DFT results

Within GGA-PBEsol, CaOCl (C2/m) is found to have a mean atomic volume of 20.0 Å^3/atom. Within HSE, orthorhombic CsMgZn₃P₃ (Pmm2, orthorhombic) is found to have a mean atomic volume of 22.6 Å^3/atom. CaCdF2Cl2 (P2/m) was studied in HSE06+D3(BJ) (remark: doubtful: this method may have relaxed the cell to another structure than the given one), where its mean atomic volume equals 19.7 Å^3/atom. Within PET-OMat-S (machine-learned potential), hexagonal GdSH (P6₃/mmc, hexagonal) is found to have a mean atomic volume of 15.7 Å^3/atom. GdAgGa2Al (I-4m2) was studied in r²SCAN, where its mean atomic volume equals 19.1 Å^3/atom. Within PET-MAD-S 1.6 (machine-learned potential), orthorhombic GaAlSb₂ (Pmm2, orthorhombic) is found to have a mean atomic volume of 29.2 Å^3/atom. tetragonal ZrPdIn₂ (P4/mmm, tetragonal) was studied in GGA-PBEsol, where its mean atomic volume equals 19.2 Å^3/atom. Within DFT-LDA, orthorhombic MgCdZn₂S₄ (Amm2, orthorhombic) is found to have a mean atomic volume of 22.1 Å^3/atom.